Computed values

HSE run on SnSiGe2 in No. 115, point defect B_{Si} (site 2 of 2), substituted fraction x = 1/6 finished: calculated maximum gap around the Fermi energy = 0.219 eV, calculated occupied-unoccupied gap = 0.000 eV
rVV10 run on Sn3ZnO4 in Amm2, sheet, 1 layer (remark: doubtful) finished: IP = 5.05 eV